Calculated properties

compound; system; theory; bond length d(O-Pt) [angstrom]
p(2×2)-O/Pt(111) (0.25 ML, fcc hollow); "surface O atom (bonded to 3 Pt; level with the surface's top heavy atom; one of 4 alike)"; r²SCAN+rVV10; 2.01